Task: estimate the DFT (r2SCAN) result for a monoclinic WHfO4(110) slab (P2/c).
Answer: ionization potential (IP) 5.1 eV